| Compound | Space group | System | Functional | Result |
|---|---|---|---|---|
| PtIn5(110) | No. 140 | 3.5 Å film | HISS | theoretical energy band gap 0.00 eV |
| CuIrS2(11-20) | No. 166 | 7.1 Å film | rev-vdW-DF2 | electron affinity 5.02 eV |
| Ag2HgBr4 | I-42m | - | HSE06 | E_f -0.59 eV/atom |
| CrGeO4 | No. 109 | - | r2SCAN | cell parameter a 6.210 angstrom; unit cell dimension c 5.827 angstrom; density ρ 5.575 g/cm3; average nearest-neighbor distance 1.876 angstrom; average nearest-neighbor distance around Cr (CN = 6) 1.905 angstrom |
| corundum-type titanium sesquioxide | No. 167 | Mn atom occupying a Ti lattice site, 1 in 16 | r2SCAN | cell parameter a 5.095 angstrom; unit cell dimension c 13.81 angstrom; avg. dopant–NN distance (6 neighbors) 2.128 angstrom; change in cell volume per atom 0.297 % |
| CoAu2CuSn4 | No. 10 | Pt atom occupying a Cu lattice site, 1 in 4 | optB88-vdW | density of states within about 0.4 eV of the Fermi energy 0.495 states/eV per atom |
| Mg2ZrRh | No. 216 | neutral Rh vacancy, 32-atom cell | r2SCAN | density of states within about 0.4 eV of the Fermi energy 0.736 states/eV per atom |
| wurtzite LiBr | P63mc | (10-10) surface, 3.6 Å film | HSE06 | electron affinity 1.64 eV |
| NiGeO3 | No. 148 | - | rigid-ion Morse (force field) | cell volume per atom 9.8 Å³/atom |
| Pd2Zn3Al2(100) | No. 12 | 8.7 Å film | TASK | density of states within about 0.2 eV of the Fermi energy 0.331 states/eV per atom |
| LiAgPb2Te2F2 | P-4m2 | - | HSE06 | theoretical energy band gap 1.55 eV |
| Fe4Pt2Pd3(100) | No. 12 | 4.0 Å film | PET-OMat-S (machine-learned potential) | specific surface energy 1.95 J/m² |
| TaMn2Co3(010) | No. 65 | 6.2 Å film | PBEsol | density of states within about 0.2 eV of the Fermi energy 0.893 states/eV per atom; spin polarization near the Fermi level 3.51 %; max. atomic spin moment m_s 3.433 Bohr magnetons |
| LaY4LuO9 | Cm | N substituting for O (next to 2 La and 3 Y), 1 in 27 | r2SCAN | cell parameter a 13.94 angstrom; b 3.538 angstrom; unit cell dimension c 8.676 angstrom; change in cell volume per atom 0.254 % |
| Ir2CoZn(11-20) | No. 160 | 5.4 Å film | PBEsol | vacuum work function 4.85 eV |
| Fe3Pt | R-3m | Ag substituting for Pt, 1 in 8 | PET-OMat-S (machine-learned potential) | ΔE_sub 1.52 eV |
| Ta4Pd | Fmmm | (010) surface, 9.0 Å film | rev-vdW-DF2 | theoretical energy band gap 0.00 eV |
| ScSb3S6 | No. 11 | La atom occupying a Sc lattice site, 1 in 4 | rVV10 | ΔE_sub -1.13 eV |
| CdZn3S4 | No. 115 | As atom occupying a S lattice site (next to 2 Cd and 2 Zn), 12.5% As | HSE06 | theoretical E_LUMO − E_HOMO 0.000 eV |
| B4PAs2Sb | No. 25 | neutral interstitial P, 64-atom cell | r2SCAN+D3(BJ)-ATM | total magnetization of the cell 0.926 Bohr magnetons; max. atomic spin moment m_s 0.089 Bohr magnetons |
| InGa7 | No. 139 | - | r2SCAN | E_f 0.15 eV/atom |
| Y2AgZn4Al3 | P-4m2 | neutral Al vacancy (4-fold site), 30-atom cell | PBEsol | density of states within about 0.4 eV of the Fermi energy 0.462 states/eV per atom |
| WRu2(001) | No. 141 | 17.6 Å film | r2SCAN | density of states within about 0.2 eV of the Fermi energy 0.784 states/eV per atom |
| 1T-palladium diselenide | - | Ni atom occupying a Pd lattice site, 1 in 9 | SCAN+rVV10 | density of states within about 0.4 eV of the Fermi energy 0.364 states/eV per atom |